{"formula": "Y3Ga4Al4", "sg": "Immm, No. 71", "xc": "r²SCAN", "shortest Ga–Al distance [angstrom]": 2.50, "shortest Y–Ga distance [angstrom]": 3.07}
{"formula": "NaMgUBr6", "sg": "P-31c, No. 163", "xc": "r²SCAN+U", "shortest Mg–Br distance [angstrom]": 2.70, "shortest U–Br distance [angstrom]": 2.93, "shortest Na–Br distance [angstrom]": 3.03}
{"formula": "Fe2WAl", "sg": "Fm-3m, No. 225", "xc": "r²SCAN", "shortest Fe–Al distance [angstrom]": 2.55, "shortest Fe–W distance [angstrom]": 2.55}
{"formula": "Ca2Ni15Zn2", "sg": "R-3m, No. 166", "xc": "r²SCAN", "distance between nearest nickel atoms [angstrom]": 2.36, "distance between nearest zinc atoms [angstrom]": 2.44, "shortest Ca–Ni distance [angstrom]": 2.95}
{"formula": "CuScGeSe3", "sg": "Cmcm, No. 63", "xc": "r²SCAN", "shortest Cu–Se distance [angstrom]": 2.42, "shortest Sc–Se distance [angstrom]": 2.74, "shortest Cu–Ge distance [angstrom]": 2.77}
{"formula": "Li4MgRh3O8", "sg": "R-3m, No. 166", "xc": "r²SCAN", "shortest Rh–O distance [angstrom]": 2.04, "shortest Mg–O distance [angstrom]": 2.07, "shortest Li–O distance [angstrom]": 2.13}
{"formula": "SrCuSn", "sg": "Imm2", "xc": "r²SCAN", "shortest Cu–Sn distance [angstrom]": 2.72, "shortest Sr–Cu distance [angstrom]": 3.18, "shortest Sr–Sn distance [angstrom]": 3.28}
{"formula": "Sc3AsSe2", "sg": "C2/m, No. 12", "xc": "r²SCAN", "shortest Sc–As distance [angstrom]": 2.66, "shortest Sc–Se distance [angstrom]": 2.72}